Computed values

r2SCAN+D3(BJ)-ATM gives the (110) surface of CsCl-type CaPd (Pm-3m) (14.7 Å film) a surface formation energy of 0.95 J m⁻².

r2SCAN-L gives Ag$_2$SbTe$_2$Se (No. 36) (remark: doubtful: it includes the strain energy of another functional's geometry) a ΔE$_f$ of -0.04 eV/atom.

PET-OMat-S (machine-learned potential) gives Ga$_2$Pd$_3$Mn (No. 123) a bulk modulus B$_0$ of 133 GPa.

optPBE-vdW gives P substituting for Ge (next to 2 Ge and 2 Sn) in Sn3Ge5C2 (Imm2) (1 in 25) a D(E) averaged from about 0.4 eV below to about 0.4 eV above E$_F$ of 0.204 states/eV per atom.

rVV10 gives BiYO$_2$I$_2$ (No. 99) a hole effective mass m$_h$* harmonically averaged over directions of 0.665 m₀, a modulus of rigidity (Hill average) of 21.86 GPa, a Hill Young's modulus E$_H$ of 54.86 GPa, an elastic modulus C$_{11}$ of 111.2 GPa and an elastic modulus C$_{12}$ of 35.77 GPa.

r2SCAN meta-GGA predicts that a (010)-oriented AlIn$_2$BSb$_4$ surface (No. 8) (8.6 Å thick) has an ionization energy of 4.88 eV.

MS1 predicts that a neutral Zr vacancy (V$_\text{Zr}$) in Al$_2$PdPtZr$_2$ (No. 187) (36-atom supercell, elemental reference states) (remark: doubtful: it includes the strain energy of another functional's geometry) has a formation energy E$_f$ of 2.12 eV.

HSE06+D3(BJ) gives a two-dimensional structure of ScTeI (No. 156) (1 monolayer) (remark: doubtful) an ionization energy of 5.52 eV.

rVV10 gives a Cu-for-Ni substitution (Cu$_\text{Ni}$) in Ni$_2$PdPtSi$_2$ (No. 99) (site fraction 1/8) (remark: doubtful: it includes the strain energy of another functional's geometry) a ΔE$_{sub}$ of 1.09 eV.

DFT-LDA predicts that a (11-20) film of Ge4C (about 7 Å thick ({110} on the underlying cubic axes), with Si for the outermost Ge) has a D(E) averaged from about 0.2 eV below to about 0.2 eV above E$_F$ of 0.368 states/eV per atom.

PET-OMAD-S (machine-learned potential) predicts that a (010)-oriented Al$_4$CuPdY$_2$ surface (No. 38) (6.4 Å thick) has a surface formation energy of 1.45 J m⁻².

EAM (force field) predicts that CuAuNi$_2$ (No. 119) has a wavenumber of the lowest-lying optical phonon at the Brillouin zone centre (negative if imaginary) of 135.0 cm-1.

DFT (PBEsol) predicts that a neutral Sc-on-Co antisite (Sc$_\text{Co}$) in Co$_2$Sc (No. 227) (supercell of 24 atoms, under scandium-rich conditions) has a formation energy E$_f$ of 0.77 eV.

HSE06 hybrid DFT predicts that Hg$_2$MgTe$_3$ (No. 9) has a theoretical largest eigenvalue gap in the neighborhood of the Fermi level of 0.996 eV and a theoretical HOMO-LUMO gap of 0.996 eV.

AM05 predicts that a neutral Ti-on-Au antisite (Ti$_\text{Au}$) in SnAu$_2$Ti (No. 123) (32-atom host supercell) has a D(E) averaged from about 0.4 eV below to about 0.4 eV above E$_F$ of 0.746 states/eV per atom.

r2SCAN meta-GGA gives ZrKRbCl$_6$ (No. 82) a static ε$_r$ of 7.9.

r2SCAN meta-GGA predicts that a (100)-oriented Al$_3$Ni$_5$ surface (No. 55) (4.9 Å thick) has a workfunction of 4.51 eV.

HSE06 hybrid DFT predicts that CuZr$_4$Sc (No. 123) (remark: doubtful: it includes the strain energy of another functional's geometry) has a ΔE$_f$ of -0.01 eV/atom.

PBEsol+U predicts that ZnMnAsO (P4mm) (remark: doubtful) has a D(E) averaged from about 0.4 eV below to about 0.4 eV above E$_F$ of 0.319 states/eV per atom.

MACE-MPA-0 (machine-learned potential) predicts that a neutral N vacancy (V$_\text{N}$) (next to 3 In and 1 Sc) in AlIn$_4$ScN$_6$ (No. 5) (36-atom supercell, elemental reference states) has a formation energy E$_f$ of 1.48 eV.

r2SCAN+D3(BJ) predicts that a neutral Ca vacancy (V$_\text{Ca}$) in CaOBr (No. 12) (24-atom host supercell) has a mean radial displacement of the defect's first coordination shell (positive outward) of 0.305 Å and a maximum change in position of a host atom of 0.871 Å.

r2SCAN+D3(BJ)-ATM gives a (11-20)-oriented LuLiTe$_2$ surface (No. 164) (4.2 Å thick) a surface formation energy of 0.48 J m⁻².

DFT (PBEsol) gives a (100)-oriented Sn$_2$Co$_4$ScGe$_4$ surface (No. 121) (9.7 Å thick) a workfunction of 4.60 eV.

HSE06 hybrid DFT predicts that a (100) film of Zr2Ge (about 8 Å thick, with Si for the outermost Ge) has a D(E) averaged from about 0.2 eV below to about 0.2 eV above E$_F$ of 0.844 states/eV per atom.